{"formula": "PtP2O7", "sg": "P21/c", "xc": "r2SCAN", "net magnetic moment μ [μ_B/atom]": 0.00}
{"formula": "WO3", "sg": "R-3c", "xc": "r2SCAN", "net magnetic moment μ [μ_B/atom]": 0.00}
{"formula": "Cu4SnS4", "sg": "I-42m", "xc": "r2SCAN+rVV10", "net magnetic moment μ [μ_B/atom]": 0.00}
{"formula": "In2AsP3O12", "sg": "P63", "xc": "PBE0", "net magnetic moment μ [μ_B/atom]": 0.00}